Computed values

AlMe2Cl adsorbed on fluorinated bixbyite Y2O3(111), with 3.1 bridging F per nm², coverage 0.52 × 10¹⁴ cm⁻², molecular state by rev-vdW-DF2//r²SCAN+rVV10 (remark: not checked against measurements) => adsorption energy relative to half a free dimethylaluminium chloride molecule, [AlMe2Cl]2 -2.00 eV
N* on Al-terminated RuAl(100), 1.4 × 10¹⁴ N atoms/cm², lowest-energy position by rev-vdW-DF2 (remark: this method missed its lab check on pure metals) => ΔE_N = E(N*) + (3/2) E(H$_2$, gas) − E(*) − E(NH$_3$, gas) 0.16 eV
F(ads) on the (Al,Sc)-terminated (111) face of Al$_3$Sc, 1.1 × 10¹⁴ F atoms/cm², lowest-energy position by RPBE on rescaled rev-vdW-DF2 geometries (remark: the same calculation in rev-vdW-DF2 missed its lab check on pure metals) => adsorption energy (F taken from gaseous HF minus ½ H2, negative if exothermic) -1.49 eV
AlMe2Cl adsorbed on bare α-MoO3(010), coverage 0.77 × 10¹⁴ cm⁻², molecular state by rev-vdW-DF2//r²SCAN+rVV10 (remark: not checked against measurements; the gap nearly closes, so it's sensitive to the cell and method; at best metastable, as a reacted form is lower in r2SCAN+rVV10) => adsorption energy relative to half a free dimethylaluminium chloride molecule, [AlMe2Cl]2 -0.14 eV
AlMe2Cl adsorbed on bare tetragonal SrTiO3(001), TiO2-ended, coverage 0.83 per nm², intact by ωB97M-V//r²SCAN+rVV10 (remark: not checked against measurements; partly dissociated, with a bond stretched by over 18%; the real surface's reconstruction is left out; at best metastable, as a reacted form is lower in r2SCAN+rVV10) => adsorption energy relative to half a free dimethylaluminium chloride molecule, [AlMe2Cl]2 -2.24 eV
one H2O molecule on free-standing pristine monolayer 1H-MoS2 by r²SCAN+rVV10 (remark: r2SCAN+rVV10 missed its lab check on the few such cases measured) => physisorption energy (negative if bound) -0.147 eV
AlMe3 adsorbed on fluorinated rutile TiO2(110), with 5.2 terminal F and 5.2 bridging F per nm², coverage 0.87 × 10¹⁴ cm⁻², molecular state by RPBE-D3//r²SCAN+rVV10 (remark: not checked against measurements; the gap nearly closes, so it's sensitive to the cell and method; depends on the slab's thickness; the surface is metastable, as it has a lower form; at best metastable, as a reacted form is lower in r2SCAN+rVV10) => energy of adsorption from one-half of an isolated hexamethyldialuminum molecule -0.03 eV
clean GaN(11$\bar{2}$0) surface, reaction AlCH3(g) → AlCH3* (adsorption of a growth species), A$_{cell}$ = 1.14 nm² by rev-vdW-DF2//r²SCAN+rVV10 (remark: not checked against measurements) => adsorption energy (negative if bound) -2.72 eV
AlCl3 adsorbed on chlorinated α-Al2O3(0001), with 5.1 terminal Cl and 5.1 bridging OH per nm², coverage 0.73 × 10¹⁴ cm⁻², molecular state by ωB97M-V//r²SCAN+rVV10 (remark: not checked against measurements) => binding energy relative to ½ Al$_2$Cl$_6$ (negative = more stable than ½ Al$_2$Cl$_6$) -0.09 eV
atomic O on the Al-terminated γ-TiAl(110) surface, indices of the four-atom cell, 1.5 O atoms/nm², most stable site by RPBE on rescaled rev-vdW-DF2 geometries (remark: the same calculation in rev-vdW-DF2 missed its lab check on pure metals) => reaction energy for H$_2$O(g) → O(ads) + H$_2$(g) (negative if exothermic) -1.48 eV
AlMe2Cl adsorbed on hydroxylated wurtzite ZnO(0001), with 5.6 bridging OH per nm², coverage 0.92 × 10¹⁴ cm⁻², molecular state by RPBE-D3//r²SCAN+rVV10 (remark: not checked against measurements; the slab has an unscreened polarization field; at best metastable, as a reacted form is lower in r2SCAN+rVV10; a bond of the surface opens) => adsorption energy relative to half a free dimethylaluminium chloride molecule, [AlMe2Cl]2 -2.34 eV
one HF molecule on free-standing monolayer h-BN with a triangular nine-atom hole (six B and three N) whose 9 rim atoms each carry one H by RPBE-D3(0) on r²SCAN+rVV10 geometries (remark: r2SCAN+rVV10 missed its lab check on the few such cases measured) => adsorption energy (in its physisorption well on the way in, negative if bound) -0.510 eV, energy of the local minimum inside the opening referenced to the gas-phase species -0.52 eV, adsorption energy (in its physisorption well on the way out, negative if bound) -0.400 eV
one H2 molecule on free-standing pristine monolayer InSe by HSE06-D3(BJ) on r²SCAN+rVV10 geometries (remark: r2SCAN+rVV10 missed its lab check on the few such cases measured) => physisorption energy (negative if bound) -0.068 eV, energy of the local minimum inside the opening referenced to the gas-phase species 0.48 eV
C adsorbed on Ru(10$\bar{1}$0), 1.4 × 10¹⁴ C atoms/cm², lowest-energy position by rev-vdW-DF2 (remark: this method missed its lab check on pure metals) => energy change for decomposition of gaseous CH$_4$ into adsorbed C and 2 H$_2$(g) (negative if energy is released) 1.44 eV
one molecule of HF on a freestanding graphene monolayer missing two fused six-membered rings (10 atoms), with one hydrogen atom on each of the 8 pore-edge atoms by rev-vdW-DF2 on r²SCAN+rVV10 geometries (remark: r2SCAN+rVV10 missed its lab check on the few such cases measured) => physisorption energy (negative if bound) -0.257 eV
F* on Si-terminated NiSi$_2$(111), 2.0 × 10¹⁴ F atoms/cm², lowest-energy position by rev-vdW-DF2 (remark: this method missed its lab check on pure metals) => adsorption energy (F taken from gaseous HF minus ½ H2, negative if exothermic) -1.53 eV
AlCl3 adsorbed on amorphous HfO2 with 6.7 F per nm², coverage 0.84 per nm², intact by HSE06-D3//r²SCAN+rVV10 (remark: not checked against measurements; one small patch, and a learned potential made the glass; the surface is metastable, as it has a lower form) => binding energy relative to ½ Al$_2$Cl$_6$ (negative = more stable than ½ Al$_2$Cl$_6$) -1.69 eV
AlMe3 adsorbed on Ge(100)-(2×1), with one SH and one H on each dimer, and every SH on the same side of the row, coverage 0.78 per nm², intact by ωB97M-V//r²SCAN+rVV10 (remark: not checked against measurements; at best metastable, as a reacted form is lower in r2SCAN+rVV10) => energy of adsorption from one-half of an isolated hexamethyldialuminum molecule -0.29 eV
AlMe2Cl adsorbed on bare monoclinic ZrO2(-111), coverage 0.75 × 10¹⁴ cm⁻², molecular state by ωB97M-V//r²SCAN+rVV10 (remark: not checked against measurements) => adsorption energy relative to half a free dimethylaluminium chloride molecule, [AlMe2Cl]2 -2.23 eV
clean Si(001)-2×1, with its top layer of Ge, reaction GaCH3(g) → GaCH3* (adsorption of a growth species), A$_{cell}$ = 2.36 nm² by rev-vdW-DF2//r²SCAN+rVV10 (remark: not checked against measurements) => adsorption energy (negative if bound) -1.91 eV
AlMe3 adsorbed on bare α-quartz SiO2(0001), closed by siloxane bridges, coverage 0.70 × 10¹⁴ cm⁻², molecular state by ωB97M-V//r²SCAN+rVV10 (remark: not checked against measurements) => energy of adsorption from one-half of an isolated hexamethyldialuminum molecule -0.13 eV
Al(CH3)2Cl on mono-Br-terminated Si(100)-2×1 (one Br per dimer atom), coverage 0.85 × 10¹⁴ cm⁻², molecular state by rev-vdW-DF2//r²SCAN+rVV10 (remark: not checked against measurements; at best metastable, as a reacted form is lower in r2SCAN+rVV10) => adsorption energy relative to half a free dimethylaluminium chloride molecule, [AlMe2Cl]2 0.24 eV
atomic H on the Ru/Si-terminated CsCl-type RuSi(110) surface, 1.4 × 10¹⁴ H atoms/cm², lowest-energy position by rev-vdW-DF2 (remark: this method missed its lab check on pure metals) => adsorption energy per H atom with respect to H$_2$ gas (negative when exothermic) -0.24 eV
clean AlN(10$\bar{1}$0) surface, reaction GaCl(g) → GaCl* (adsorption of a growth species), in-plane supercell area 1.23 nm² by HSE06-D3(BJ)//r²SCAN+rVV10 (remark: not checked against measurements) => adsorption energy E$_{ad}$ (more negative means stronger binding) -2.84 eV
S adsorbed on Ir(100), 1.7 × 10¹⁴ S atoms/cm², lowest-energy position by BEEF-vdW on rescaled rev-vdW-DF2 geometries (remark: the same calculation in rev-vdW-DF2 missed its lab check on pure metals; the real surface reconstructs, unlike this one) => reaction energy for H$_2$S(g) → S(ads) + H$_2$(g) (negative if exothermic) -2.57 eV
one Ar atom on free-standing pristine hexagonal bilayer SiO2 by HSE06-D3(BJ) on r²SCAN+rVV10 geometries (remark: r2SCAN+rVV10 missed its lab check on the few such cases measured) => physisorption energy (negative if bound) -0.114 eV, energy of the local minimum inside the opening referenced to the gas-phase species 0.151 eV
AlMe3 adsorbed on 4H-SiC(000-1), with one H on each top C atom, coverage 1.02 × 10¹⁴ cm⁻², molecular state by ωB97M-V//r²SCAN+rVV10 (remark: not checked against measurements) => energy of adsorption from one-half of an isolated hexamethyldialuminum molecule -0.05 eV
He/1H-WS$_2$ (one He atom, pristine free-standing monolayer) by RPBE-D3(0) on r²SCAN+rVV10 geometries (remark: r2SCAN+rVV10 missed its lab check on the few such cases measured) => physisorption energy (negative if bound) -0.034 eV, energy of the local minimum inside the opening referenced to the gas-phase species 5.93 eV
AlMe3 adsorbed on β-Si3N4(10-10) with 4.5 NH2 and 4.5 NH per nm², coverage 0.76 per nm², intact by RPBE-D3//r²SCAN+rVV10 (remark: not checked against measurements) => energy of adsorption from one-half of an isolated hexamethyldialuminum molecule -1.06 eV
P adsorbed on Cu(110), 1.8 × 10¹⁴ P atoms/cm², lowest-energy position by r²SCAN+rVV10 on rescaled rev-vdW-DF2 geometries (remark: the same calculation in rev-vdW-DF2 missed its lab check on pure metals) => ΔE_P = E(P*) + (3/2) E(H$_2$, gas) − E(*) − E(PH$_3$, gas) -1.41 eV
AlCl3/O-terminated TiN(111), O filling the next N layer, one in three O bearing H, not dissociated, surface concentration 1.08E14 cm-2 by vdW-DF2 (remark: not checked against measurements; an idealized termination) => binding energy relative to ½ Al$_2$Cl$_6$ (negative = more stable than ½ Al$_2$Cl$_6$) -1.57 eV
one Ar atom on free-standing graphene with a six-atom hole (one ring) by RPBE-D3(0) on r²SCAN+rVV10 geometries (remark: r2SCAN+rVV10 missed its lab check on the few such cases measured) => physisorption energy (negative if bound) -0.085 eV